Computed values

Sr3Rh4Sn4 in I-43m was studied in r2SCAN meta-GGA, where its real relative permittivity (n² − k²) at 633 nm equals 1.3 and its imaginary part of the dielectric constant at a wavelength of 633 nm equals 12. Within r2SCAN meta-GGA, CaPdAu in #74 is found to have a real relative permittivity (n² − k²) at 633 nm of -11 and an imaginary part of the dielectric constant at a wavelength of 633 nm of 17. Within r2SCAN meta-GGA, Mg2AuGa8 in #123 is found to have a real relative permittivity (n² − k²) at 633 nm of -35 and an imaginary part of the dielectric constant at a wavelength of 633 nm of 29. ScZr12Zn3 in #123 was studied in r2SCAN meta-GGA, where its real relative permittivity (n² − k²) at 633 nm equals -7.1 and its imaginary part of the dielectric constant at a wavelength of 633 nm equals 21. RhPdSi2 in #26 was studied in r2SCAN meta-GGA, where its real relative permittivity (n² − k²) at 633 nm equals 11 and its imaginary part of the dielectric constant at a wavelength of 633 nm equals 15. ScTaRu2 in #225 was studied in r2SCAN meta-GGA, where its real relative permittivity (n² − k²) at 633 nm equals 7.3 and its imaginary part of the dielectric constant at a wavelength of 633 nm equals 23. Within r2SCAN meta-GGA, TiRhPtSn in #119 is found to have a real relative permittivity (n² − k²) at 633 nm of 14 and an imaginary part of the dielectric constant at a wavelength of 633 nm of 20. V3W4Mo in #123 was studied in r2SCAN meta-GGA, where its real relative permittivity (n² − k²) at 633 nm equals -1.3 and its imaginary part of the dielectric constant at a wavelength of 633 nm equals 26.